1. cubic Mn₃Ir [Pm3̄m, #221]: r2SCAN (remark: doubtful: the cell is unstable against strain in DFT) elastic constant C11 57.47 GPa, elastic constant C12 109.1 GPa, elastic constant C44 89.19 GPa